Simulation summary

At the r²SCAN ΔSCF on r²SCAN+rVV10 geometries level, a surface Hf atom (bonded to 5 F and 2 O, and to N of the adsorbate; 1.1 Å below the adsorbate-free surface's top heavy atom) beside intact adsorbed Zr(NMe2)4 on fluorinated m-HfO2(-111) slab with 18.3 F atoms per nm² of surface (surface coverage 0.76 nm⁻²) (remark: its lab check passed, but had no case like this; the surface is metastable, as it has a lower form; its calibration, in a metal, may not carry over; a bond of the surface opens; less sure for a transition metal in a compound) shows a Hf 4f7/2 core-level binding energy (CLBE, from the surface's pre-adsorption vacuum level, aligned to one measured peak) of 25.10 eV.